First-principles data

Ag2Zn5Al in Pbam, +1% biaxial strain in the (010) plane
functional: GGA-PBEsol
density of states within about 0.4 eV of the Fermi level: 0.303 states/eV per atom
mean in-plane stress, positive in tension: 0.982 GPa

Mo2S8TaZr in Pmm2, -1% biaxial strain in the (010) plane
functional: r2SCAN meta-GGA
density of states within about 0.4 eV of the Fermi level: 0.459 states/eV per atom